Calculated properties

| Crystal | Case | Method | Remark | Energy required to desorb the gaseous product [eV] |
|---|---|---|---|---|
| β-Si3N4(0001) with 6.0 NH2 and 6.0 NH per nm² | reaction N-H* + Ir(acac)3 → N-Ir(acac)2* + Hacac (first ligand exchange), 1.50 nm² cell | HSE06-D3(BJ)//r2SCAN+rVV10 with a ωB97M-V cluster correction | not checked against measurements | 0.94 |